PBE run on RuCo₃Ge₂Si₂ (#8) finished: electronic density of states near the Fermi level (within about 0.2 eV) = 0.620 states/eV per atom
WC run on CdBi5 (P-62m), at 6 GPa (remark: doubtful) finished: electronic density of states near the Fermi level (within about 0.2 eV) = 0.546 states/eV per atom
r2SCAN+rVV10 run on Ni₃Al₄ (#12) finished: electronic density of states near the Fermi level (within about 0.2 eV) = 0.486 states/eV per atom
PBEsol run on LiNbS3 (R3c), at 16 GPa (remark: doubtful) finished: electronic density of states near the Fermi level (within about 0.2 eV) = 0.070 states/eV per atom
r2SCAN run on K2PtCl6-type Rb₂WCl₆ finished: electronic density of states near the Fermi level (within about 0.2 eV) = 1.183 states/eV per atom
PBE run on ordered InAuSb₀.₅AsP₀.₅ (#25) finished: electronic density of states near the Fermi level (within about 0.2 eV) = 0.406 states/eV per atom
AM05 run on Co₅Mo₃ (#155) (remark: doubtful) finished: electronic density of states near the Fermi level (within about 0.2 eV) = 1.275 states/eV per atom
PBEsol run on rock-salt TaC, (110) biaxial strain, ε_∥ = +2.25%, ε_⊥ = 0 finished: electronic density of states near the Fermi level (within about 0.2 eV) = 0.326 states/eV per atom, mean carrier speed at the Fermi energy = 9.226 10⁵ m/s, ⟨σ_∥⟩ (tension positive) = 16.48 GPa
PBEsol run on alpha-Fe, (111)-plane biaxial strain: +3% finished: electronic density of states near the Fermi level (within about 0.2 eV) = 0.930 states/eV per atom, mean carrier speed at the Fermi energy = 4.038 10⁵ m/s, spin polarization near the Fermi level = 42.41 %, largest single-site spin moment (m_max) = 2.187 μ_B, ⟨σ_∥⟩ (tension positive) = 11.08 GPa; vs experiment: unstrained Fe (Im-3m): ordered moment 2.18 μB (for Fe, spin moment, 3d plus 4s, neutron diffraction)
PBE run on PtNiGa₂ (#123) finished: electronic density of states near the Fermi level (within about 0.2 eV) = 0.456 states/eV per atom, mean carrier speed at the Fermi energy = 6.359 10⁵ m/s
AM05 run on CuAuO₂ (#166) finished: electronic density of states near the Fermi level (within about 0.2 eV) = 0.478 states/eV per atom, mean carrier speed at the Fermi energy = 3.292 10⁵ m/s
PBE run on rock-salt ZrC, under uniaxial strain of +3% in the [001] direction finished: electronic density of states near the Fermi level (within about 0.2 eV) = 0.155 states/eV per atom, mean carrier speed at the Fermi energy = 5.488 10⁵ m/s, total energy per atom referenced to zero strain = 13.76 meV per atom, uniaxial stress (tension positive) = 10.90 GPa
rev-vdW-DF2 run on NbSeTe (#186) finished: electronic density of states near the Fermi level (within about 0.2 eV) = 1.027 states/eV per atom, VRH shear modulus G = 20.46 GPa, Young's modulus (Voigt–Reuss–Hill average) = 52.57 GPa, second-order elastic constant C11 = 118.4 GPa, second-order elastic constant C12 = 38.62 GPa, second-order elastic constant C13 = 8.09 GPa
r2SCAN+rVV10 run on Au₃In₂Ag (#12), at 6 GPa finished: electronic density of states near the Fermi level (within about 0.2 eV) = 0.259 states/eV per atom
LDA run on TaVS5 (Pm), at 1 GPa finished: electronic density of states near the Fermi level (within about 0.2 eV) = 0.623 states/eV per atom
PBEsol run on Cu₄Ag₂GaSn (#38) finished: electronic density of states near the Fermi level (within about 0.2 eV) = 0.262 states/eV per atom